Calculated properties

Within DFT (r2SCAN), Y3Ni6Zn2 (Im-3m) is found to have an energy width of the hyperbolic regime of 0.00 eV, a C*ab of 7, a CIELAB lightness of 83.9, a colour coordinate a* of 1, a colour coordinate b* of 7 and a smallest principal plasma frequency ħω_p of 2.29 eV.